{"compound": "unsupported (010) nanosheet comprising 4 cationic layers of orthorhombic Pca21-ZrO₂", "system": "polar axis along c, 2 H₂O adsorbed on each surface per 27 Å² cell", "method": "one-shot HSE06 on r2SCAN+rVV10 orbitals and geometries", "remark": "not checked against measurements; it may have no barrier to the lower form; only metastable", "E_rel w.r.t. monoclinic P21/c bulk and H₂O(g) at 0 K [meV per cation]": 39.1}
{"compound": "gas-phase dissociative ionization e⁻ + SeH(OtBu) → Se(OtBu) + H⁺ + 2 e⁻", "method": "CCSD(T)//ωB97X-D3(BJ)", "remark": "not checked against measurements", "thermodynamic threshold (T = 0 K) [eV]": 16.54}
{"compound": "monoclinic HfO₂", "system": "Wᵢ, charge +3, spin 1/2, about C1 symmetry, nucleus: O with 1 W at 2.05 Å and 4 Hf at 2.13 to 2.51 Å, 2.05 Å from the atom with the most spin", "method": "r2SCAN on HSE06 geometries", "nuclear quadrupole coupling constant of ¹⁷O [MHz]": -2.99, "Voronoi atomic spin population ρ [electrons]": 0.040}
{"compound": "stepped (0001̄) surface of 4H-SiC (bilayer step height), all other surface sites capped by H", "system": "reaction SiH3Cl(g) → SiH3* + Cl* (dissociative adsorption; SiH3 goes to the C atom and Cl to the Si atom) at an atom of a step's edge and a top atom bonded to it (bare Si and bare C), in-plane supercell area 2.62 nm²", "method": "r2SCAN+rVV10", "remark": "not checked against measurements", "adsorption energy before reaction (negative if bound) [eV]": -0.39, "overall reaction energy, from the separated reactants to the product [eV]": -3.33}
{"compound": "Ru", "space_group": "P6₃/mmc, hexagonal", "system": "suspended (101̄0)-oriented film, 0.7 nm in thickness,, 6-atomic-layer film at 300 K, current flow parallel to [0001], two Ru-terminated surfaces with a first interlayer distance of 0.78 Å as cleaved, 8.7 F adatoms per nm² in an ordered array on the upper one", "method": "PBEsol on rescaled r2SCAN geometries", "remark": "not checked against measurements; functionals differ widely on its moments", "Sharvin conductance per unit width with EF shifted by -0.2 eV [G₀/nm]": 8.87, "Sharvin conductance per unit width with EF shifted by -0.1 eV [G₀/nm]": 8.79, "Sharvin conductance per unit width with EF shifted by +0.1 eV [G₀/nm]": 8.36, "Sharvin conductance per unit width with EF shifted by +0.2 eV [G₀/nm]": 7.51}
{"compound": "gaseous Si(OH)", "system": "name: hydroxosilicon", "method": "binary-encounter-Bethe (BEB) theory on Hartree-Fock orbitals with an ωB97M-V threshold", "remark": "not checked against measurements", "total cross section for ionization by electron impact at 50 eV [Å²]": 5.55, "total cross section for ionization by electron impact at 70 eV [Å²]": 5.59, "total cross section for ionization by electron impact at 100 eV [Å²]": 5.26, "total cross section for ionization by electron impact at 200 eV [Å²]": 4.02, "total cross section for ionization by electron impact at 500 eV [Å²]": 2.32, "total cross section for ionization by electron impact at 1000 eV [Å²]": 1.39}
{"compound": "(112̄1)[11̄00] STGB in hcp Hf", "method": "DFT (PBEsol)", "remark": "not checked against measurements", "work of separation [J/m2]": 3.87}
{"compound": "isolated neutral Ne–V diatomic system", "system": "lowest state found, referenced to the free atoms", "method": "scalar-relativistic PBE0", "remark": "not checked against measurements", "pair potential V(r) at r = 0.125 Å [eV]": 11301.5, "pair potential V(r) at r = 0.15 Å [eV]": 8217.8, "pair potential V(r) at r = 0.2 Å [eV]": 4705.7, "pair potential V(r) at r = 0.25 Å [eV]": 2930.5, "pair potential V(r) at r = 0.3 Å [eV]": 1961.9, "pair potential V(r) at r = 0.35 Å [eV]": 1388.2}
{"compound": "hydroxylated α-cristobalite SiO₂(101) (single silanols, 4.9 OH/nm²)", "system": "reaction O-GaMe2* + O → O-GaMe(CH2)* + OH (hydrogen abstraction by a radical; following O-H* + GaMe3 → O-GaMe2* + CH4; the grafted Ga is bonded to one O and one OH of the surface), A_cell = 1.63 nm²", "method": "HSE06-D3(BJ)//r2SCAN+rVV10", "remark": "not checked against measurements; no other adsorption site was searched", "reactant adsorption energy (negative if bound) [eV]": -0.20}
{"compound": "gas-phase dissociative electron attachment e⁻ + ZnMe(SH) → ZnMe⁻ + SH", "method": "ωB97M-V//ωB97X-D3(BJ)", "remark": "not checked against measurements", "thermodynamic threshold (T = 0 K) [eV]": 2.91}
{"compound": "amorphous-phase InGaZnO₄", "system": "O atom (neighbours Ga at 1.83 Å (which has 4 O), Ga at 1.90 Å (3 O), In at 2.27 Å (6 O); 4.88 Å from the defect) at an O vacancy holding one H (charge 0; as H on metal; the missing O was bonded to 2 Ga and 1 Zn; nearest metals Ga at 1.9 Å, Zn at 2.5 Å, Ga at 2.9 Å, Ga at 3.0 Å and In at 3.6 Å)", "method": "HSE06 on r2SCAN geometries", "remark": "not checked against measurements; a learned potential made the glass; this form is never the stable one in HSE06", "oxygen-17 isotropic hyperfine coupling (HFC) [MHz]": -25.9, "smallest-magnitude principal value of the ¹⁷O hyperfine tensor [MHz]": -13.6, "¹⁷O HFC tensor principal value of intermediate magnitude [MHz]": -14.0, "¹⁷O hyperfine tensor eigenvalue of greatest magnitude [MHz]": -49.9}
{"compound": "rock-salt MgO", "system": "C(O), charge state 0, total spin 1, approximate point group D3d", "method": "PBEsol on HSE06 geometries", "N↑ − N↓ summed over all C atoms [electrons]": 1.36, "N↑ − N↓ summed over all Mg atoms [electrons]": 0.27, "N↑ − N↓ summed over all O atoms [electrons]": 0.37}
{"compound": "gaseous BMe2(O2CH)", "system": "name: (formato)dimethylborane", "method": "binary-encounter-Bethe (BEB) theory on Hartree-Fock orbitals with an ωB97M-V threshold", "remark": "not checked against measurements", "total cross section for ionization by electron impact at 100 eV [Å²]": 11.6, "total cross section for ionization by electron impact at 200 eV [Å²]": 9.54, "total cross section for ionization by electron impact at 500 eV [Å²]": 5.77, "total cross section for ionization by electron impact at 1000 eV [Å²]": 3.54}
{"compound": "gas-phase reaction Al(N(CH3)2)2Cl → AlH(N(CH3)2)Cl + CH3NCH2", "method": "optB88-vdW//PBE0-D3(BJ)", "remark": "the same calculation in ωB97M-V missed its lab check on main-group barriers", "Eyring activation enthalpy at 298 K (single step) [kJ mol⁻¹]": 154.6}
{"compound": "substitutional N on the S site in a freestanding puckered GeS monolayer", "method": "dielectric-dependent range-separated hybrid r2SCAN", "remark": "such values missed their lab check", "transition level ε(+1/0) measured from the VBM [eV]": 0.59, "transition level ε(+1/0) measured down from the CBM [eV]": 2.87, "defect level ε(+1/0) with respect to the vacuum level [eV]": -5.55, "transition level ε(0/−1) measured from the VBM [eV]": 1.46, "transition level ε(0/−1) measured down from the CBM [eV]": 2.00, "defect level ε(0/-1) with respect to the vacuum level [eV]": -4.69}
{"compound": "gas-phase reaction In(OtBu) → In + OtBu", "method": "r2SCAN-D4//PBE0-D3(BJ)", "remark": "not checked against measurements; spin-orbit coupling is treated only roughly", "BDE at 298 K [kJ mol⁻¹]": 329.2}
{"compound": "gaseous IrBr", "system": "name: iridium monobromide", "method": "ωB97M-V//ωB97X-D3(BJ)", "remark": "not checked against measurements; includes a large, rough spin-orbit shift", "vertical first electron affinity [eV]": 1.63}
{"compound": "the aqueous half-reaction [MoO2Cl(OH)(H2O)2] + H⁺ + e⁻ ⇌ [MoOCl(OH)2(H2O)2]", "method": "ωB97M-V/SMD//B3LYP-D4 with 12 explicit outer waters", "remark": "the method's mean absolute error on like measurements is 0.19 V", "standard redox potential (vs. SHE) [V]": 0.36}
{"compound": "N₂H₄* → 2 NH₂* on O-precovered Mo(110) (8.0 O/nm²)", "system": "slab cell with a surface area of 1.12 nm²", "method": "optB88-vdW//rev-vdW-DF2", "remark": "not checked against measurements", "reaction energy at infinite separation of the adsorbed species [eV]": -2.17}
{"compound": "HfO₂/Si(001)", "system": "Si atom (bonded to 4 Si at 2.35 to 2.36 Å; 8.6 Å into the Si from the interface) in a stack", "method": "PBEsol ΔSCF on HSE06 geometries", "remark": "atoms' shifts narrowly missed their lab check; one small model of the interface; the frozen core made Si's shifts 12% too large in test molecules", "Si 2p XPS peak shift towards higher binding energy from the average position inside the elemental silicon [eV]": 0.01, "initial-state Si 2p core-level shift with respect to the average line position in the Si interior [eV]": 0.01, "final-state contribution to the Si 2p core-level shift relative to the mean line inside the silicon [eV]": 0.00}
{"compound": "one N atom replacing one O atom in amorphous In-Zn oxide (In:Zn atomic ratio 1:5)", "system": "at an O position whose bonds measured 1.98 and 2.01 Å to Zn and 2.16 and 2.23 Å to In before the defect was created", "method": "DD-PBE0", "remark": "a learned potential made the glass; not checked against measurements, and a related check on crystals missed; one site in one model", "energy of the oxygen vacancy filling reaction with half a molecule of N₂ (defect charge 0 unfilled and -1 filled, Fermi level at the conduction band minimum, negative if favoured) [eV]": 0.05, "energy of the oxygen vacancy filling reaction with half a molecule of N₂ (defect charge +2 unfilled and -1 filled, Fermi level at the conduction band minimum, negative if favoured) [eV]": -0.68}
{"compound": "amorphous Si₃₆F₈O₆₈ representing fluorosilicate glass (SiOF) with 7 at.% F", "system": "reaction Si-F + H2 → Si-H + HF of one molecule with one Si-F bond, for a single 1.59 Å bond chosen for its low-energy transition state, bond lengths at the attacked atom Si–F 1.59 Å and Si–O 1.61, 1.61 and 1.61 Å, departing F bound to 1 Si", "method": "r2SCAN on r2SCAN+rVV10 geometries", "remark": "the same calculation in r2SCAN+rVV10 missed its lab check on reaction energies; the glass is a bond-switching model", "E(reacted glass) + E(gas-phase by-product) − E(pristine glass) − E(gas-phase reactant) [eV]": 1.46}
{"compound": "zinc-blende SiGe", "system": "N(Si), ordered alloy, total magnetic moment 1 μB for q = 0 and 0 μB for q = -1, metastable configuration for q = -1", "method": "r2SCAN + one-dimensional multiphonon theory with HSE06 coupling", "remark": "the same atoms are lower as another defect; other routes probably dominate; such values missed their lab check badly, and real capture can be far faster", "direct multiphonon electron capture cross-section at 300 K, charge state 0 [cm²]": 1.8e-16}
{"compound": "wurtzite AlN", "space_group": "P63mc", "system": "B on Al's site next to a vacancy of Al, charge 0, spin 3/2, about C1 symmetry, nucleus: N with 3 Al at 1.86 to 1.88 Å, 3.76 Å from the atom with the most spin", "method": "PBEsol on HSE06 geometries", "a_iso(¹⁴N) [MHz]": 7.20, "axial part b of the ¹⁴N hyperfine interaction (A∥ = a_iso + 2b) [MHz]": 8.85, "¹⁴N nuclear quadrupole coupling constant [MHz]": 3.82, "Voronoi atomic spin population ρ [electrons]": 0.599}